Simulation summary

Sc4Pd3Au2 [C2/m, monoclinic] by DFT-r2SCAN → width of the hyperbolic frequency range 0.00 eV, average interband contribution to Im(ε) in the 800–2500 nm range 34
Y5MgRh4 [P4/mmm, tetragonal] by DFT-r2SCAN → width of the hyperbolic frequency range 0.00 eV, average interband contribution to Im(ε) in the 800–2500 nm range 33
La2Cu2Ag3 [C2/m] by DFT-r2SCAN → width of the hyperbolic frequency range 0.00 eV, average interband contribution to Im(ε) in the 800–2500 nm range 36
La3CuO [Pnma, orthorhombic] by DFT-r2SCAN → width of the hyperbolic frequency range 0.00 eV, average interband contribution to Im(ε) in the 800–2500 nm range 42
Ti2Ta3Ru [P63/mmc] by DFT-r2SCAN → width of the hyperbolic frequency range 0.00 eV, average interband contribution to Im(ε) in the 800–2500 nm range 53
CaAu4In [Cmmm, orthorhombic] by DFT-r2SCAN → width of the hyperbolic frequency range 0.00 eV, average interband contribution to Im(ε) in the 800–2500 nm range 37
Zn2In3Ga4 [P-1, triclinic] by DFT-r2SCAN → width of the hyperbolic frequency range 0.00 eV, average interband contribution to Im(ε) in the 800–2500 nm range 53
Ho7Au2Te2 [C2/m, monoclinic] by DFT-r2SCAN → width of the hyperbolic frequency range 0.00 eV, average interband contribution to Im(ε) in the 800–2500 nm range 26
MgIn [P4/mmm] by DFT-r2SCAN → width of the hyperbolic frequency range 0.10 eV, average interband contribution to Im(ε) in the 800–2500 nm range 16
Sr3Rh4Ge4 [Immm, orthorhombic] by DFT-r2SCAN → width of the hyperbolic frequency range 0.00 eV, average interband contribution to Im(ε) in the 800–2500 nm range 33
BaNi2Ga9 [P6/mmm] by DFT-r2SCAN → width of the hyperbolic frequency range 0.00 eV, average interband contribution to Im(ε) in the 800–2500 nm range 53
SmIr2Si2 [P4/nmm] by DFT-r2SCAN → width of the hyperbolic frequency range 0.00 eV, average interband contribution to Im(ε) in the 800–2500 nm range 30
Y3NiPt2 [P2_1/m, monoclinic] by DFT-r2SCAN → width of the hyperbolic frequency range 0.00 eV, average interband contribution to Im(ε) in the 800–2500 nm range 35
CaRh2GeSi [P4/nmm, tetragonal] by DFT-r2SCAN → width of the hyperbolic frequency range 0.00 eV, average interband contribution to Im(ε) in the 800–2500 nm range 46
Ca3NiCu2Al6 [R-3m] by DFT-r2SCAN → width of the hyperbolic frequency range 0.00 eV, average interband contribution to Im(ε) in the 800–2500 nm range 35
Cu4Zn4Al [I4/mmm, tetragonal] by DFT-r2SCAN → width of the hyperbolic frequency range 0.00 eV, average interband contribution to Im(ε) in the 800–2500 nm range 14